First-principles data

| Compound | Symmetry | System | Method | Remark | Principal ¹¹B hyperfine value (smallest in size) [MHz] | Principal ¹¹B hyperfine value (middle in size) [MHz] | Principal ¹¹B hyperfine value (largest in size) [MHz] | Core-polarization part of the isotropic ¹¹B hyperfine coupling [MHz] |
|---|---|---|---|---|---|---|---|---|
| BN | F-43m | Ni on B's site, charge 0, spin 3/2, about Td symmetry, nucleus: B with 4 N at 1.53 to 1.58 Å, 2.6 Å from the atom with the most spin, mean of 12 alike | HSE06 hybrid DFT | in a test radical the isotropic part was over 25% off the all-electron value | 1.05 | -1.97 | -2.56 | 0.19 |